First-principles data

SrAgScSe3 in P21/m by r2SCAN -> V_zz(Ag) 3.60 ×10²¹ V/m², η_Q(Ag) 0.10, V_zz(Sr) 1.82 ×10²¹ V/m², η_Q(Sr) 0.59, Sr quadrupolar coupling magnitude 13.4 MHz, highest nuclear quadrupole resonance frequency of strontium 2.17 MHz
C2HAgN4O2 in P21/c by r²SCAN+rVV10 -> V_zz(Ag) 19.8 ×10²¹ V/m², η_Q(Ag) 0.43, V_zz(H) 2.83 ×10²¹ V/m², η_Q(H) 0.08, H quadrupolar coupling magnitude 0.195 MHz, highest nuclear quadrupole resonance frequency of hydrogen 0.150 MHz